{"compound": "H interstitial close to the Si(110)/SiO2 interface", "system": "0.0 Å into the Si from interface 2, bonded to 1 O at charge +1, bonded to 1 Si at charge -1", "method": "DFT-HSE06", "remark": "one site in one model; this method missed its lab check", "Fermi-contact term A_iso for Si-29, atom of highest spin density, q = 0 [MHz]": -272.2}
{"compound": "near-interface V_O for SiO2 on the polar c-plane faces of 4H-SiC", "system": "0.9 Å into the amorphous SiO2 from interface 1, the Si face, (0001), of 4H-SiC against SiO2, at a site bonded to 2 Si", "method": "DFT-HSE06", "remark": "one site in one model; this method missed its lab check", "Fermi-contact term A_iso for Si-29, atom of highest spin density, q = +1 [MHz]": -448.3}
{"compound": "a Ge vacancy near the interface of SiO2 on Si0.75Ge0.25(001) strained to Si", "system": "2.1 Å into the Si0.75Ge0.25 from interface 1, at a site bonded to 1 Ge + 3 Si", "method": "DFT-HSE06", "remark": "one site in one model; this method missed its lab check", "Fermi-contact term A_iso for Si-29, atom of highest spin density, q = +1 [MHz]": -270.0}